Task: estimate the HSE06 result for nitrogen-site antimony in beta-silicon nitride (charge -1, spin 1/2, on the N site with 3 Si at a mean 1.74 Å, about Cs symmetry, nucleus: Si with 4 N at 1.68 to 1.75 Å, 3.1 Å from the atom with the most spin, mean of 2 alike) (remark: this charge is never the stable one; the isotropic part lacks core polarization).
Answer: Si-29 contact hyperfine constant -103 MHz and anisotropic part b of the silicon-29 hyperfine interaction (where A∥ = a + 2b) -5.64 MHz

Task: estimate the CCSD(T)//PBE0-D3(BJ) result for the gas-phase reaction BMe2(SiH3) → BMe(SiH3) + Me (remark: not checked against measurements).
Answer: DH_298 (bond dissociation enthalpy) 413.2 kJ/mol

Task: estimate the HSE06 on r2SCAN geometries result for an O atom (bonded to 2 In and 1 Ga; 2.94 Å from the defect) at an O vacancy (charge 0; the missing O was bonded to 3 In; nearest metals In at 1.4 Å, In at 2.1 Å, In at 2.2 Å, In at 3.2 Å and In at 3.6 Å) in In-Ga-Zn oxide (amorphous, 10:1:1 metal atomic ratio) (remark: such values missed their lab check; a learned potential made the glass).
Answer: C_Q(¹⁷O) 5.79 MHz

Task: estimate the r2SCAN on r2SCAN+rVV10 geometries result for a surface Ni atom (bonded to 4 Si, and to Cl and Mo of the adsorbate; 0.3 Å above the adsorbate-free surface's top heavy atom) beside intact adsorbed MoOCl4 on bare, unpassivated NiSi(010) (space group No. 62, Pnma setting, b shortest) (coverage 0.89 per nm²) (remark: the thin slab distorts; the surface is metastable, as it has a lower form; at best metastable, as a reacted form is lower).
Answer: ground-state Bader charge of Ni -0.35 e and net Bader charge of the core-ionized nickel atom, core-hole charge included 0.00 e

Task: estimate the rev-vdW-DF2 result for a single Cl adatom on bare TiN(111), ending in Ti (remark: not checked against measurements; the program warned about an electronic state).
Answer: E_ads (vs. isolated atom, negative = bound) -5.374 eV

Task: estimate the transition-state theory on ωB97M-V//r2SCAN+rVV10 result for the reaction [CH3S]* + HfCp(NMe2)3 → NMe2* + [CH3S]Hf(C5H5)(NMe2)2 (HfCp(NMe2)3 = (cyclopentadienyl)tris(dimethylamido)hafnium) at a full inhibitor layer of methanethiol (bound by MeSH + OH* → CH3S* + H2O; 3.3 per nm²) on amorphous HfO2 surface bearing 6.7 OH groups per nm² (1.19 nm² cell, gas at 10 Pa) (remark: not checked against measurements; from a constrained structure, not a true saddle; one patch of a glass that a learned potential made; the true top may be higher; with estimated vibrations).
Answer: k_B T² d ln k/dT for the reaction from the adsorbed state at 250 °C 0.63 eV, log10 of the surface reaction rate constant relative to the adsorbed state, k in s⁻¹, T = 250 °C 2.0, log10(k_rev/s⁻¹) at 250 °C 6.8 and log10 of the reaction probability at 250 °C -7.0

Q: What does B3LYP-D4/C-PCM give for the Si-Ge bond-breaking step in wet etching of SiGe (modeled by the SiH2F-GeH3 cluster) by liquid water (3 further explicit waters, in pure water, associative path) (remark: this method missed its lab check; ωB97M-V's barriers for Ge and SiGe are far above those from measured etch rates)?
A: The Gibbs energy change at 25 °C on going from the structure at the foot of the ωB97M-V barrier to the one at its top is 80.5 kJ/mol.

Task: estimate the CCSD(T)//PBE0-D3(BJ) result for the gas-phase reaction SiCl(CH3)3 → Si(CH2)(CH3)2 + HCl (remark: not checked against measurements).
Answer: reaction enthalpy at 298 K 320.2 kJ/mol

Task: estimate the ωB97M-V//ωB97X-D3(BJ) result for gaseous HfH⁺ (singlet, cation of: hafnium monohydride) (remark: spin-contaminated).
Answer: E(triplet) − E(singlet) 0.26 eV

Task: estimate the HSE06-D3(BJ)//r2SCAN+rVV10 with a ωB97M-V cluster correction result for the etch step (*O)2Si(OH)2 + HF(g) → (*O)SiF(OH)2 + *OH (HF breaking the Si-O back bond; once the site has reacted with 1 H2O) on hydroxylated α-cristobalite SiO2(101) (4.9 OH/nm², single silanols) (1.63 nm² cell) (remark: r2SCAN+rVV10 missed its lab check on barriers).
Answer: activation energy E_a with respect to the adsorbed reactant state 1.41 eV, ΔE_TS vs. isolated reactants 0.81 eV and backward barrier 1.22 eV

Q: What does LAK on r2SCAN geometries give for a Ga atom (bonded to 4 O; 3.58 Å from the defect) at an O vacancy holding one H (charge +1; as H on metal; the missing O was bonded to 1 Ga and 3 Zn; nearest metals Ga at 1.9 Å, Zn at 2.1 Å, Zn at 2.7 Å, Zn at 3.3 Å and Zn at 3.4 Å) in low-density amorphous InGaZnO4 (5.53 g/cm³) (remark: such values missed their lab check; a learned potential made the glass)?
A: The ⁷¹Ga quadrupolar coupling constant C_Q is 12.1 MHz.

Task: estimate the rev-vdW-DF2 result for the decomposition step of surface-bound cyclic C(CHCH)CHCHCHCHCH to cyclic C(CHCH)CCHCHCHCH plus adsorbed H on Ru(10-15) (remark: this method missed its lab check).
Answer: E_TS − E_IS, with the adsorbed reactant as initial state 0.75 eV

Q: What does HSE06 ΔSCF on r2SCAN+rVV10 geometries give for a Cl atom (in Cl3Hf; bonded to Hf; Cl-Hf 2.42 Å) of the adsorbed product of the step O-H* + HfCl4 → O-HfCl3* + HCl on amorphous Al2O3 bearing 7.2 OH groups per square nanometer (coverage 0.90 per nm²) (remark: its lab check passed, but had no case like this; one small patch, and a learned potential made the glass; the surface is metastable, as it has a lower form; the product may have lower forms)?
A: The Cl 2p3/2 binding energy (referenced to the vacuum level of the adsorbate-free surface, calibrated to one measured line) is 203.70 eV.

Task: estimate the r2SCAN result for a Ga atom (bonded to 5 O; 3.98 Å from the defect) at interstitial H (charge -1; as H on metal; nearest metals Zn at 1.8 Å, In at 1.8 Å, Ga at 2.6 Å, Zn at 2.9 Å and Zn at 3.0 Å) in In-Ga-Zn oxide (amorphous, 1:3:2 metal atomic ratio) (remark: not checked against measurements; a learned potential made the glass; usually not the lowest form at this charge; without the cell's charged background, about 0.2 eV higher per unit of positive charge; with the core hole its sign may differ).
Answer: Ga 1s BE shift (initial state only) vs. mean Ga BE of the defect-free film 0.01 eV and initial-state ΔBE(Ga 1s) vs. the same atom without the defect -0.20 eV

Q: What does PBE0-D3(BJ) give for the gas-phase reaction Nb(NEtMe)5 → Nb(NHMe)(NEtMe)4 + C2H4 (remark: not checked against measurements)?
A: The reaction enthalpy at 298 K is 82.8 kJ/mol and the entropy of reaction at 298 K and 1 bar is 182 J/(mol K).

Task: estimate the RPBE//rev-vdW-DF2 result for the reaction CH3CCH* → CH2CCH* + H* on Si-terminated TaSi2(10-12).
Answer: E_TS − E_IS, with the adsorbed reactant as initial state 0.94 eV and transition-state energy referenced to the vapor-phase reactant -0.73 eV

Task: estimate the ωB97M-V//ωB97X-D3(BJ) result for the reactant complex of the gas-phase abstraction Ir(acac)(cod) + OH → Ir(CH3C(O)CHC(CH2)O)(cod) + H2O (doublet; acac: acetylacetonate, cod: 1,5-cyclooctadiene) (remark: not checked against measurements).
Answer: enthalpy at 298 K with respect to the infinitely separated reactants -156.6 kJ/mol

Q: What does HSE06 give for selenium-site nitrogen in alpha-germanium selenide in #62 (with the pure elements as reservoirs) (remark: not converged with the cell's size; not checked against measurements)?
A: The formation energy (charge 0, Fermi level at VBM) is 2.08 eV.

Q: What does r2SCAN+rVV10 give for H2O on the fully Si–H terminated Si(110) surface (coverage 0.80 per nm², intact)?
A: The min. nonbonded d(O···Si), O in adsorbate, Si in surface is 3.43 Å and the largest O-H bond length change upon adsorption is 0.002 Å.

Q: What does rev-vdW-DF2//r2SCAN+rVV10 give for the reaction Cu(CO)* + I* → Cu vacancy + CuI(CO)(g) at a top Cu atom (originally bonded to 3 I) on CuI(110) (1.52 nm² cell) (remark: not checked against measurements; includes a rearrangement of the surface; the vacancy's form may be peculiar to r2SCAN+rVV10)?
A: The desorption energy (E_des) of the etch product is 2.13 eV.

Task: estimate the ωB97M-V//ωB97X-D3(BJ) result for gaseous Sb(SH)3 (name: tris(sulfanyl)antimony) (remark: not checked against measurements).
Answer: VIE 9.11 eV, adiabatic ionization energy 8.73 eV, vertical electron affinity (VEA) 0.07 eV, adiabatic electron affinity 1.14 eV and anion vertical detachment energy 2.81 eV

Q: What does r2SCAN give for bulk Si (Fd-3m) containing B_Si defects at a site fraction of 0.781% (3.9×10²⁰ cm⁻³) (periodic array of neutral dopants, at the undoped r2SCAN lattice, site symmetry -43m) (remark: not checked against measurements)?
A: The mean radius R_1 of the first coordination shell of B is 2.093 Å, the off-centre displacement of boron is 0.00 Å and the avg. NN bond length of the replaced host atom (undoped) is 2.357 Å.

Q: What does a collision-limit estimate on ωB97M-V//PBE0-D3(BJ) give for the gas-phase reaction Rh(thd)(C2H4)2 → Rh(C2H4)2 + thd (thd: 2,2,6,6-tetramethyl-3,5-heptanedionato) (remark: not checked against measurements)?
A: The log10 k_∞ (s⁻¹), upper bound, 200 °C is -17.8, the log10 k_∞ (s⁻¹), upper bound, 300 °C is -10.8 and the log10 k_∞ (s⁻¹), upper bound, 400 °C is -5.9.

Task: estimate the r2SCAN+rVV10 result for RuCp2 adsorbed on bare cubic TaN(100), distorted (coverage 0.65 per nm², intact) (remark: the thin slab distorts; the surface is metastable, as it has a lower form).
Answer: E_def,surf 0.04 eV, adsorbate preparation energy 0.01 eV, interaction term of the adsorption energy, with adsorbate and surface in their deformed geometries -0.94 eV and nonlocal correlation contribution to the adsorption energy (dispersion) -0.55 eV

Q: What does B2GP-PLYP-D3(BJ)//ωB97X-D3(BJ) give for the gas-phase dissociative ionization e⁻ + BCl(PH3) → BCl + PH3⁺ + 2 e⁻ (remark: not checked against measurements; a ground state's spin is unsure; the neutral has a lower form)?
A: The thermochemical threshold E_th(0 K) is 9.72 eV.

Q: What does DD-PBE0 give for molecular O2 trapped interstitially in an amorphous In/Ga/Zn oxide, In:Ga:Zn = 3:1:1 (remark: a learned potential made the glass; not checked against measurements, and a related check on crystals missed)?
A: The standard deviation over sites beside voids of the effective correlation energy U is 0.33 eV.

Q: What does HISS give for Mg_In-H complex near the a-Al2O3/a-In3GaZn2O8 interface (2.4 Å into the amorphous In3GaZn2O8 from interface 1) (remark: one site in one model; not checked against measurements)?
A: The E_b(H) at constant q = 0 (vs. free H atom, E_b > 0 means bound) is 5.28 eV and the H binding energy with E_F at the conduction band edge of a-In3GaZn2O8 (free-atom reference, positive = bound) is 3.53 eV.

Q: What does B3LYP-D4/C-PCM give for the first transition state in the aqueous cleavage of the Si-O bond of Si(CH2SiH3)(OH)2-OSiH3 (a cluster model of a low-k film or a silane's monolayer) by HF (3 further explicit waters, etchant at 1 mol/L, associative path; at this point: Si-F forms and 2 H transfers)?
A: The length of the Si–O bond to the leaving group is 1.721 Å, the imaginary frequency magnitude is 441 cm-1, the interatomic distance r(Si-F) for the developing bond is 1.927 Å and the attack angle relative to the bond to the leaving group is 175 deg.

Task: estimate the r2SCAN result for Os_Ir at the (111) CTB in cubic iridium (Ir) in #225 (remark: this method missed its lab check).
Answer: Δγ per 1% of sites (dilute random solution estimate) -3.4 mJ/m²

Task: estimate the ωB97X-D3(BJ) result for gaseous GeOI⁻ (singlet, anion of: iodooxogermanium).
Answer: Hirshfeld charge on Ge 0.08 e, Hirshfeld charge on O -0.56 e and Hirshfeld charge on I -0.52 e

Q: What does PBEsol on HSE06 geometries give for a defect pair of gallium-site iron and a nitrogen monovacancy in gallium nitride (GaN) (charge +2, spin 2, about Cs symmetry, nucleus: Ga with 4 N at 1.92 to 1.95 Å, 3.24 Å from the atom with the most spin) (remark: the isotropic part lacks core polarization)?
A: The ⁶⁹Ga isotropic hyperfine coupling is 19.2 MHz and the axial hyperfine coupling constant b of ⁶⁹Ga (with A∥ = a + 2b) is 1.79 MHz.

Q: What does r2SCAN+rVV10 give for a lone platinum (Pt) atom on free-standing monolayer h-BN with an isolated B vacancy, lattice stretched 2% in both in-plane directions (remark: not checked against measurements; leaving the opening costs more)?
A: The energy barrier for passing through the monolayer from the landing site is 1.06 eV.